Computed values

r²SCAN predicts that Sc$_{4}$Pt$_{2}$Zn$_{3}$ (space group P$\bar{3}$m1, no. 164) has a zz component of the Pt electric-field-gradient tensor in its principal axis system of 4.88 ×10²¹ V/m² and an electric field gradient asymmetry η at the platinum nucleus of 0.00.

r²SCAN gives La$_{2}$IrCuSn$_{4}$ (space group Amm2, no. 38) a zz component of the Ir electric-field-gradient tensor in its principal axis system of -2.56 ×10²¹ V/m², an electric field gradient asymmetry η at the iridium nucleus of 0.09, an abs(C$_{Q}$) for Ir of 50.4 MHz, a highest nuclear quadrupole resonance frequency of iridium of 25.3 MHz and an electric field gradient asymmetry η at the copper nucleus of 0.48.

r²SCAN gives SrLa$_{2}$Ir$_{9}$ (space group R$\bar{3}$m, no. 166) a zz component of the La electric-field-gradient tensor in its principal axis system of 2.00 ×10²¹ V/m².

r²SCAN gives ZnAu$_{2}$F$_{8}$ (space group P2$_{1}$/c, no. 14) a zz component of the Au electric-field-gradient tensor in its principal axis system of -26.1 ×10²¹ V/m² and an electric field gradient asymmetry η at the gold nucleus of 0.09.

r²SCAN gives Y$_{2}$AuSn$_{2}$ (space group C2/m, no. 12) a zz component of the Au electric-field-gradient tensor in its principal axis system of 7.21 ×10²¹ V/m², an electric field gradient asymmetry η at the gold nucleus of 0.31, an abs(C$_{Q}$) for Au of 95.4 MHz and a highest nuclear quadrupole resonance frequency of gold of 48.5 MHz.

r²SCAN predicts that Ca$_{2}$Pt$_{2}$Ag (space group Immm, no. 71) has a zz component of the Pt electric-field-gradient tensor in its principal axis system of 29.8 ×10²¹ V/m² and an electric field gradient asymmetry η at the platinum nucleus of 0.98.

r²SCAN gives ScIrGe (space group P4/nmm, no. 129) a zz component of the Ir electric-field-gradient tensor in its principal axis system of -1.75 ×10²¹ V/m² and an electric field gradient asymmetry η at the iridium nucleus of 0.00.

r²SCAN predicts that Yb2Au (space group Pnma) has a zz component of the Au electric-field-gradient tensor in its principal axis system of -8.36 ×10²¹ V/m², an electric field gradient asymmetry η at the gold nucleus of 0.39, an abs(C$_{Q}$) for Au of 111 MHz and a highest nuclear quadrupole resonance frequency of gold of 56.7 MHz.

r2SCAN+rVV10 gives NaMgAuTe$_{2}$ (space group P2/c, no. 13) a zz component of the Au electric-field-gradient tensor in its principal axis system of -48.3 ×10²¹ V/m², an electric field gradient asymmetry η at the gold nucleus of 0.13, an abs(C$_{Q}$) for Au of 639 MHz and a highest nuclear quadrupole resonance frequency of gold of 321 MHz.

r²SCAN predicts that LaScTaIr2 (space group I-4m2) has a zz component of the Ir electric-field-gradient tensor in its principal axis system of -21.3 ×10²¹ V/m², an electric field gradient asymmetry η at the iridium nucleus of 0.60, an abs(C$_{Q}$) for Ir of 419 MHz and a highest nuclear quadrupole resonance frequency of iridium of 222 MHz.

r2SCAN+rVV10 gives AuIrBr$_{4}$ (space group C2/c, no. 15) a zz component of the Au electric-field-gradient tensor in its principal axis system of -36.7 ×10²¹ V/m², an electric field gradient asymmetry η at the gold nucleus of 0.04, an abs(C$_{Q}$) for Au of 485 MHz, a highest nuclear quadrupole resonance frequency of gold of 242 MHz, a zz component of the Ir electric-field-gradient tensor in its principal axis system of 5.28 ×10²¹ V/m² and an electric field gradient asymmetry η at the iridium nucleus of 0.01.

r²SCAN predicts that Mg$_{2}$Ni$_{3}$IrSi$_{4}$ (space group P$\bar{4}$m2, no. 115) has a zz component of the Ir electric-field-gradient tensor in its principal axis system of 8.44 ×10²¹ V/m² and an electric field gradient asymmetry η at the iridium nucleus of 0.00.

r2SCAN+rVV10 predicts that C$_{14}$H$_{12}$Br$_{2}$HgN$_{2}$O$_{4}$ (space group C2/c, no. 15) has a zz component of the Hg electric-field-gradient tensor in its principal axis system of -27.1 ×10²¹ V/m² and an electric field gradient asymmetry η at the mercury nucleus of 0.54.

r²SCAN predicts that Fe$_{2}$Ni$_{6}$Au (space group C2/m, no. 12) has a zz component of the Au electric-field-gradient tensor in its principal axis system of 5.97 ×10²¹ V/m², an electric field gradient asymmetry η at the gold nucleus of 0.86, an abs(C$_{Q}$) for Au of 78.9 MHz and a highest nuclear quadrupole resonance frequency of gold of 44.0 MHz.

r²SCAN gives SmPtSi (space group I41md) a zz component of the Pt electric-field-gradient tensor in its principal axis system of 37.0 ×10²¹ V/m² and an electric field gradient asymmetry η at the platinum nucleus of 0.12.

r²SCAN predicts that NiPt$_{2}$Cu$_{2}$ (space group C2/m, no. 12) has a zz component of the Pt electric-field-gradient tensor in its principal axis system of -5.03 ×10²¹ V/m² and an electric field gradient asymmetry η at the platinum nucleus of 0.37.

r²SCAN predicts that Y5Ir2Ag (space group I4/mcm) has a zz component of the Ir electric-field-gradient tensor in its principal axis system of -13.2 ×10²¹ V/m², an electric field gradient asymmetry η at the iridium nucleus of 0.51, an abs(C$_{Q}$) for Ir of 260 MHz and a highest nuclear quadrupole resonance frequency of iridium of 136 MHz.

r²SCAN gives CoIr (space group Pmmn) a zz component of the Co electric-field-gradient tensor in its principal axis system of 2.08 ×10²¹ V/m², an electric field gradient asymmetry η at the cobalt nucleus of 0.20, an abs(C$_{Q}$) for Co of 21.1 MHz, a highest nuclear quadrupole resonance frequency of cobalt of 4.50 MHz, a zz component of the Ir electric-field-gradient tensor in its principal axis system of 5.74 ×10²¹ V/m² and an electric field gradient asymmetry η at the iridium nucleus of 0.96.

r²SCAN predicts that cadmium mercury thiocyanate (space group I$\bar{4}$, no. 82) has a zz component of the C electric-field-gradient tensor in its principal axis system of -3.65 ×10²¹ V/m².

r²SCAN gives Li2Sc2PdPtAl2 (space group P-4m2) a zz component of the Pt electric-field-gradient tensor in its principal axis system of 3.47 ×10²¹ V/m² and an electric field gradient asymmetry η at the platinum nucleus of 0.00.

r²SCAN predicts that LaScIr2Al (space group I-4m2) has a zz component of the Ir electric-field-gradient tensor in its principal axis system of 25.1 ×10²¹ V/m², an electric field gradient asymmetry η at the iridium nucleus of 0.99, an abs(C$_{Q}$) for Ir of 496 MHz and a highest nuclear quadrupole resonance frequency of iridium of 286 MHz.

r²SCAN gives Sr2CaPt2 (space group Immm) a zz component of the Pt electric-field-gradient tensor in its principal axis system of -17.1 ×10²¹ V/m² and an electric field gradient asymmetry η at the platinum nucleus of 0.92.

r²SCAN predicts that IrWO$_{6}$ (space group P2$_{1}$/c, no. 14) has a zz component of the Ir electric-field-gradient tensor in its principal axis system of -0.60 ×10²¹ V/m², an electric field gradient asymmetry η at the iridium nucleus of 0.72, an abs(C$_{Q}$) for Ir of 11.7 MHz and a highest nuclear quadrupole resonance frequency of iridium of 6.36 MHz.

r²SCAN gives CaAu$_{6}$Si$_{2}$ (space group P4/mmm, no. 123) a zz component of the Si electric-field-gradient tensor in its principal axis system of 0.72 ×10²¹ V/m².

r²SCAN predicts that Mg3Pd3Au2 (space group Pmmm) has a zz component of the Au electric-field-gradient tensor in its principal axis system of 12.6 ×10²¹ V/m², an electric field gradient asymmetry η at the gold nucleus of 0.89, an abs(C$_{Q}$) for Au of 167 MHz and a highest nuclear quadrupole resonance frequency of gold of 93.7 MHz.

r²SCAN gives Pt$_{2}$Ag$_{2}$B (space group P4/mbm, no. 127) a zz component of the Pt electric-field-gradient tensor in its principal axis system of 17.7 ×10²¹ V/m² and an electric field gradient asymmetry η at the platinum nucleus of 0.42.

r²SCAN gives Hf2MnAu (space group P4/mmm) a zz component of the Au electric-field-gradient tensor in its principal axis system of -18.3 ×10²¹ V/m², an electric field gradient asymmetry η at the gold nucleus of 0.00, an abs(C$_{Q}$) for Au of 242 MHz and a highest nuclear quadrupole resonance frequency of gold of 121 MHz.

r²SCAN predicts that Ca$_{2}$Pt$_{2}$Cu (space group Immm, no. 71) has a zz component of the Pt electric-field-gradient tensor in its principal axis system of -36.2 ×10²¹ V/m² and an electric field gradient asymmetry η at the platinum nucleus of 0.84.

r²SCAN gives Pt2CuZn6 (space group C2/m) a zz component of the Pt electric-field-gradient tensor in its principal axis system of -3.40 ×10²¹ V/m² and an electric field gradient asymmetry η at the platinum nucleus of 0.74.

r2SCAN+rVV10 predicts that C12H20AuN3Se (space group P-1) has a zz component of the Au electric-field-gradient tensor in its principal axis system of -69.4 ×10²¹ V/m², an electric field gradient asymmetry η at the gold nucleus of 0.19, an abs(C$_{Q}$) for Au of 918 MHz and a highest nuclear quadrupole resonance frequency of gold of 462 MHz.

r²SCAN gives La$_{2}$Pt$_{5}$B (space group I4mm, no. 107) a zz component of the B electric-field-gradient tensor in its principal axis system of 0.05 ×10²¹ V/m².

r2SCAN+rVV10 gives Ca$_{4}$AuBiO (space group I4mm, no. 107) a zz component of the Au electric-field-gradient tensor in its principal axis system of 27.7 ×10²¹ V/m², an electric field gradient asymmetry η at the gold nucleus of 0.00, an abs(C$_{Q}$) for Au of 366 MHz and a highest nuclear quadrupole resonance frequency of gold of 183 MHz.